DFT results

DFT (r2SCAN) predicts that a Zn atom (bonded to 5 O; 3.90 Å from the defect) at interstitial H (charge -1; as a hydroxyl; nearest metals Zn at 2.2 Å, Ga at 2.4 Å, Ga at 2.6 Å, In at 2.7 Å and Ga at 3.1 Å) in glassy InGaZnO4 (remark: not checked against measurements; a learned potential made the glass; the structure isn't a minimum in HSE06; metals trap two of the electrons, and in HSE06 such forms are almost never as stable as charge +1; includes a lasting rearrangement of the glass; without the cell's charged background, about 0.2 eV higher per unit of positive charge; with the core hole its sign may differ) has an initial-state Zn 1s binding-energy shift (relative to its element's mean in the defect-free film) of -0.51 eV and an initial-state Zn 1s binding-energy shift (relative to the same atom without the defect) of -0.23 eV.